compound	symmetry	functional	result
cubic Ta3WNi2N	Fd-3m	PBEsol	density 15.41 g/cm³; energy above competing phases -23 meV/atom; states at Fermi level 0.26 per eV per atom
Y5Ir2O12	C2/m	r2SCAN	density 6.74 g/cm³; energy above competing phases 9 meV/atom; cohesive energy 6.50 eV/atom